Computed values

When Ca4Al5NiO13 in #1 (widely separated impurity pair) is calculated with r2SCAN (remark: doubtful: the cell, or its vacuum, may be too small for this result), the energy of the pair relative to the two isolated defects is -0.008 eV. We ran PBEsol on the (100) facet of Rb2MgClBr3 in #71 (12.5 Å thick film) and found that its electron affinity (EA) is 2.14 eV. We ran optB86b-vdW on Pb substituting for Al (14-fold site) in Fe4Al3Si in P4/mmm (1 in 12) (remark: doubtful: it includes the strain energy of another functional's geometry) and found that its ΔE_sub is 3.27 eV. When LaNi2In in #194 is calculated with r2SCAN, the formation energy is -0.37 eV per atom. When V4Ni5 in #139 is calculated with r2SCAN, the density is 7.937 g/cc, the average nearest-neighbor distance ⟨d_NN⟩ is 2.468 Å, the length of lattice vector a is 7.913 Å, the lattice constant c is 3.322 Å and the average bond length from Ni to its 12 closest atoms is 2.530 Å. We ran r2SCAN on a Sn-on-In substitution (site 1 of 2) in FeRh4ZnIn2 in #123 (doped with 25% tin) and found that its DOS within ~0.4 eV of E_F is 0.425 states/eV per atom, its spin polarization P close to the Fermi level is -38.58 %, its net magnetic moment of the simulation cell (spin only) is 8.996 μB and its max. atomic spin moment m_s is 3.505 μB. We ran HSE06 on ordered Cd0.8Hg0.2Se in #119 and found that its mean atomic volume is 29.1 A^3/atom. When PbCdSnS3 in #156 is calculated with MS0, the computed bandgap energy is 0.64 eV. When a (001)-oriented slab of Ru2Co3 (~13 Å slab cut parallel to the {110} planes of the cubic parent structure) is calculated with HSE06, the computed bandgap energy is 0.00 eV. When WTiC2 in #157 is calculated with LDA, the DOS within ~0.4 eV of E_F is 0.467 states/eV per atom. When neutral Si on the Te site in a sheet of Si2Te3 (supercell of 30 atoms) is calculated with r2SCAN, the DOS within ~0.4 eV of E_F is 0.294 states/eV per atom. We ran vdW-DF-C09 on Zr2Sn3Se10 in #12 and found that its computed maximum gap around the Fermi energy is 0.430 eV and its computed energy of the lowest unoccupied state relative to the highest occupied state is 0.430 eV. When a (001)-oriented slab of Au6Ag5In (thickness ≈ 12 Å, indexed as {110} in the underlying tetragonal cell, Pd substituted for the outermost Au) is calculated with WC, the DOS within ~0.2 eV of E_F is 0.301 states/eV per atom. When Ag2HgSeI2 in Cmc21 is calculated with PET-OMat-S (machine-learned potential), the Debye temperature from elastic constants is 97.95 K. We ran LDA on LiIrF6 in #148 and found that its DOS within ~0.2 eV of E_F is 0.801 states/eV per atom, its spin polarization P close to the Fermi level is -99.65 % and its max. atomic spin moment m_s is 1.214 μB. When Pt3Ni2Au in #123 is calculated with r2SCAN, the DOS within ~0.2 eV of E_F is 0.853 states/eV per atom, the spin polarization P close to the Fermi level is -57.31 % and the max. atomic spin moment m_s is 0.954 μB. When the (100) facet of Li2TlAsS4 in #121 (16.5 Å thick film) is calculated with LDA (remark: doubtful: it includes the strain energy of another functional's geometry), the γ_surf is 0.39 J m⁻². When EuIrSn2 in #63 is calculated with HISS, the DOS within ~0.2 eV of E_F is 0.291 states/eV per atom, the spin polarization P close to the Fermi level is -5.20 % and the max. atomic spin moment m_s is 6.953 μB. We ran MACE-MPA-0 (machine-learned potential) on BaN3Cl in #11 and found that its mean atomic volume is 20.4 A^3/atom. As measured, undoped BeSe (F-43m) has a band gap of 4.2 eV. When an I-on-Se substitution in BeSe in #129 (1 out of 16) is calculated with rVV10, the computed maximum gap around the Fermi energy is 2.458 eV and the computed energy of the lowest unoccupied state relative to the highest occupied state is 0.000 eV. We ran mBEEF on Sn5Si3C4Ge4 in #8 (remark: doubtful: it includes the strain energy of another functional's geometry) and found that its formation energy is 0.40 eV per atom. We ran r2SCAN on a neutral Cd vacancy (site 4 of 5) in Cd5ZnTe6 in Pm (24-atom cell, from the pure elements) and found that its defect formation energy is 2.88 eV. We ran PBEsol on the (110) facet of Mg2Rh in #139 (8.9 Å thick film) and found that its γ_surf is 1.47 J m⁻². We ran r2SCAN on the (010) facet of TiBi2 in #70 (7.6 Å thick film) and found that its average nearest-neighbor distance ⟨d_NN⟩ is 2.893 Å, its height difference between the highest and lowest nuclei in the film is 6.827 Å and its shortest nearest-neighbor distance is 2.816 Å.